Simulation summary

ZrAl$_5$C$_6$ (space group C2/m) was studied in MACE-MPA-0 (machine-learned potential), where its formation energy from the elements equals 0.29 eV/atom. CuGaSe$_2$ (space group P3m1) was studied in WC, where its DOS near E$_F$ (about ±0.2 eV) equals 0.144 states/eV per atom. MoWS3Te (space group P3m1) was studied in PBE+D3(BJ), where its formation energy from the elements equals -0.72 eV/atom. Within DFT-LDA, anti-CdI2-type Ti2O (space group P-3m1) is found to have a V/N of 11.6 Å³ per atom.